Calculated properties

Task: estimate the DFT (r2SCAN) result for the neutral indium vacancy (VIn) (site 2 of 4) in In₄Al₃P₆As (No. 160) (42-atom supercell, referenced to the pure elements).
Answer: energy of formation 4.72 eV

Q: What does hybrid DFT (HSE06) give for a neutral yttrium antisite on the lanthanum site (YLa) in LaYCo₂ (No. 38) (28-atom supercell, referenced to the pure elements) (remark: doubtful: it includes the strain energy of another functional's geometry)?
A: The energy of formation is -0.42 eV.

Q: What does DFT (r2SCAN) give for the neutral oxygen vacancy (VO) (site 2 of 4) in CdZn₆O₇ (No. 44) (28-atom supercell, referenced to the pure elements)?
A: The energy of formation is 4.20 eV.

Task: estimate the DFT (PBEsol) result for a neutral copper interstitial defect (Cuᵢ) in In₃GaAl₂P₆ (No. 8) (36-atom supercell, referenced to the pure elements).
Answer: energy of formation 1.56 eV

Q: What does DFT (r2SCAN) give for a neutral titanium antisite on the aluminum site (TiAl) in TiMo₅Al₂ (No. 115) (32-atom supercell, referenced to the pure elements)?
A: The energy of formation is 0.76 eV.

Task: estimate the r2SCAN+D3(BJ)-ATM result for a neutral Hg-on-Si antisite in Cu2HgSiSe2Te2 (Fmm2) (32-atom cell, from the pure elements) (remark: doubtful: it includes the strain energy of another functional's geometry).
Answer: energy of formation 0.91 eV

Task: estimate the SevenNet-l3i5 (machine-learned potential) result for the neutral potassium vacancy (VK) in CsKCdSn (No. 38) (32-atom supercell, referenced to the pure elements).
Answer: energy of formation 0.62 eV

Task: estimate the DFT (r2SCAN) result for the neutral phosphorus vacancy (VP) (site 3 of 3) in TaNb₇As₃P₅ (No. 5) (32-atom supercell, referenced to the pure elements).
Answer: energy of formation 4.69 eV